Formula; Space group; Case; Theory; Remark; Surface energy [J/m2]
Ge5Si3C2; Imm2; (100) surface, 3.6 Å film; DFT-r2SCAN; -; 1.01
Sc₆PtTe₂(101̄0); P6̄2m, #189; d_slab = 13.4 Å; DFT-HSE06; doubtful: it includes the strain energy of another functional's geometry; 0.81
HfPtPd2; I4/mmm; (100) surface, 4.0 Å film; HSE12s; doubtful: it includes the strain energy of another functional's geometry; 1.93
Ta2W9Mo; P-3m1; (10-10) surface, 11.6 Å film; SOGGA; doubtful: it includes the strain energy of another functional's geometry; 3.96
YSc₂N₃(1 0 0); Cmcm, #63; d_slab = 17.1 Å; PET-MAD-S 1.6 (machine-learned potential); -; 1.64
MgHgZn₂S₄(112̄0); R3m, #160; d_slab = 3.9 Å; HSEsol; doubtful: it includes the strain energy of another functional's geometry; 0.36
Na₅BrI₄(0 0 1); I4/mmm, #139; d_slab = 15.8 Å; r2SCAN+SOC; doubtful: it includes the strain energy of another functional's geometry; 0.13
Mg2Y3In; P4/mmm; (110) surface, 5.3 Å film; r2SCAN+D3(BJ)-ATM; -; 1.17
CrRu2Zn; P4/mmm; (110) surface, 6.1 Å film; MACE-MPA-0 (machine-learned potential); -; 2.22
KMnSb(1 0 0); P4/nmm, #129; d_slab = 9.1 Å; DFT-r2SCAN; "not the ground state; doubtful: it includes the strain energy of another functional's geometry"; 0.54
Y₅AuSe₄(1 0 0); I4/m, #87; d_slab = 9.0 Å; SevenNet-l3i5 (machine-learned potential); -; 0.61
Ta6Cr5Mn; Immm; (001) surface, 19.4 Å film; rMS-RPBEl; doubtful: it includes the strain energy of another functional's geometry; 3.01
Rh₂Ga₂Ge(101̄0); P3̄m1, #164; d_slab = 3.6 Å; DFT-r2SCAN; -; 1.58
Y₂HfP₃(0 0 1); I4/mmm, #139; d_slab = 16.3 Å; DFT-r2SCAN; -; 0.82
Ni₅SnAs₂(0 0 1); Immm, #71; d_slab = 11.1 Å; DFT-PBEsol; -; 1.31
Zr₃GaN(1 1 0); Cmcm, #63; d_slab = 9.7 Å; DFT-HSE06; doubtful: it includes the strain energy of another functional's geometry; 2.22
Ta₃Mo(1 0 0); I4/mmm, #139; d_slab = 4.6 Å; DFT-HSE06; doubtful: it includes the strain energy of another functional's geometry; 2.78
Fe₂Co₂Pd(1 1 0); I4/mmm, #139; d_slab = 7.9 Å; DFT-PBEsol; -; 2.41
Rb₃AuSn₄(0 0 1); Pmmn, #59; d_slab = 13.1 Å; SevenNet-0 (machine-learned potential); -; 0.22
Rb₂LiRhH₆(112̄0); P3̄m1, #164; d_slab = 5.9 Å; DFT-r2SCAN; -; 0.32
Hf₅N₄(101̄1); R3̄m, #166; d_slab = 5.5 Å; DFT-r2SCAN; doubtful: the cells may differ in a second way, such as a distortion that only some of them made, so their differences needn't come from the stated change; 2.26
GdGa₂(101̄1); P6/mmm, #191; d_slab = 10.8 Å; PET-OMat-S (machine-learned potential); -; 0.79
YFeB(1 0 1); P4/nmm, #129; d_slab = 12.7 Å; MACE-MPA-0 (machine-learned potential); -; 1.50
B3PAsSb; Cm; (010) surface, 6.8 Å film; MACE-MPA-0 (machine-learned potential); -; 0.84